crystal & space group & theory & result \\
\hline
Ni2RhGe & P4/mmm & r2SCAN & imaginary part of the interband dielectric function at 3 eV 13; imaginary part of the interband dielectric function at 5 eV 7.6 \\
rhombohedral Pt$_{6}$RhBa$_{3}$B$_{2}$ & R$\bar{3}$m & r2SCAN & imaginary part of the interband dielectric function at 3 eV 11; imaginary part of the interband dielectric function at 5 eV 7.0 \\
tetragonal FeCr & P4/nmm & r2SCAN & imaginary part of the interband dielectric function at 3 eV 26; imaginary part of the interband dielectric function at 5 eV 8.3 \\
orthorhombic Zn$_{2}$CuY & Cmcm & r2SCAN & imaginary part of the interband dielectric function at 0.5 eV 63; imaginary part of the interband dielectric function at 0.75 eV 53; imaginary part of the interband dielectric function at 1 eV 36; imaginary part of the interband dielectric function at 1.25 eV 23; imaginary part of the interband dielectric function at 1.5 eV 18; imaginary part of the interband dielectric function at 2 eV 21 \\